Q: What does r2SCAN+SOC give for the RuV2Ti(110) surface (F-43m) (d_slab = 10.6 Å)?
A: The workfunction is 4.51 eV.

Q: What does DFT-LDA give for the AlNi4Fe(100) surface (C2/m) (d_slab = 7.6 Å)?
A: The workfunction is 4.62 eV.

Q: What does HSE give for the Pd4Ge(100) surface (Cmmm) (d_slab = 6.0 Å)?
A: The workfunction is 4.83 eV.

Q: What does r²SCAN give for a (10-10) film of Sc2InN (about 14 Å thick (on the ordered crystal's own axes))?
A: The workfunction is 3.43 eV.